Simulation summary

Calculations on monoclinic ordered In₀.₅Al₀.₅N in #12 with PBEsol yield a volume of 10.6 Å³/atom.

Calculations on a 2D sheet of HfZrO₃Te (-1% uniaxial strain along the shortest lattice vector) with MS2 (remark: doubtful) yield an ionization potential of 5.26 eV.

With SevenNet-l3i5 (machine-learned potential), we obtain for monoclinic CoZrNi₂Si₄ in #6 (remark: doubtful: it relaxed to a cell whose proportions differ from the given one's by over 8%) a volume of 13.3 Å³/atom.

Calculations on trigonal CoMg₅O₆ in #156 with PBEsol yield a density of 3.262 g/cm³, a mean distance to the nearest neighbour of 1.966 Å, a lattice constant a of 3.279 Å, a lattice constant c of 15.11 Å and a mean distance from the Mg site to its 4 nearest neighbours of 1.973 Å.

With SevenNet-l3i5 (machine-learned potential), we obtain for monoclinic HfSn₂GeO₈ in #6 a bulk modulus of 153 GPa.

Calculations on trigonal CaBe₂As₂ in #164 (ε_[0001] = +2%, uniaxial) with HSE06@PBE yield a calculated smallest direct gap of 1.978 eV.

Calculations on matlockite-type SrFCl (-2.4% biaxial strain parallel to (001)) with revPBE yield a calculated smallest direct gap of 5.964 eV.

Calculations on ScGaAl2O6 in R3 with LDA (remark: doubtful: it includes the strain energy of another functional's geometry) yield a formation energy of -3.17 eV/atom.